DFT results

Hf3RuRh2 (P4/mmm) | AM05 | calculated VBM–CBM gap: 0.00 eV
B6PBi3Sb2 (P3m1), +2.4% uniaxial strain along [1-100] | HSE06 | calculated VBM–CBM gap: 0.39 eV